Calculated properties

crystal & symmetry & case & functional & result \\
\hline
SrCu2SiS4 & I-42m & Bi substituting for Si, 1 in 4 & r²SCAN & lattice constant a 6.184 Å; mean distance from the doped site to its 4 nearest neighbours 2.581 Å; change in volume per atom 6.018 % \\
hexagonal Ta2N & P-31m, trigonal & Ru_Ta defect, 1-in-18 replacement & r²SCAN & lattice constant a 5.269 Å; lattice constant c 4.930 Å; mean distance from the doped site to its 3 nearest neighbours 2.159 Å; change in volume per atom -0.665 % \\
h-WO3 & P6/mmm, hexagonal & Cu_W defect, 16.7% Cu substitution & r²SCAN & lattice constant a 7.344 Å; lattice constant c 3.799 Å; mean distance from the doped site to its 6 nearest neighbours 1.911 Å; change in volume per atom -1.160 % \\
Sr2Cu3InSn4 & P-4m2, tetragonal & Li_Cu defect (5-fold site), 1-in-12 replacement & r²SCAN & lattice constant a 4.510 Å; lattice constant c 11.64 Å; mean distance from the doped site to its 5 nearest neighbours 2.745 Å; change in volume per atom 0.558 % \\